formula  symmetry  system  method  remark  result
Sn6TeSe  No. 25  -  LDA  doubtful  mean density of states in a window of roughly ±0.4 eV centred on EF 0.406 states/eV per atom
Mo2W2PdPt7  No. 25  +1.5% biaxial strain in (001), no Poisson relaxation  PBEsol  -  mean density of states in a window of roughly ±0.4 eV centred on EF 0.575 states/eV per atom; energy relative to the unstrained structure 14.59 meV/atom; average in-plane normal stress (+ tensile, − compressive) 10.16 GPa